Simulation summary

Within PBEsol on HSE06 geometries, the vacancy-gallium pair (VC–GaSi) in 4H-carborundum (P6₃mc) (4H polytype, charge 0, spin 1/2, on the hexagonal site of Si and the quasi-cubic site of C, about Cs symmetry, nucleus: C with 4 Si at 1.87 to 1.89 Å, 4.88 Å from the atom with the most spin, mean of 2 alike) is found to have an isotropic ¹³C hyperfine coupling constant of 22.8 MHz, a dipolar ¹³C hyperfine coupling constant T (A∥ = a_iso + 2T) of 2.69 MHz and a Voronoi spin population of the atom of 0.032 electrons.